Calculated properties

[DFT (PBEsol)] LiScZr2O6 [R3]: calculated electronic band gap = 4.33 eV
[r2SCAN+D3(BJ)] HfSn3S4Se2Te2 [Cm]: calculated electronic band gap = 0.00 eV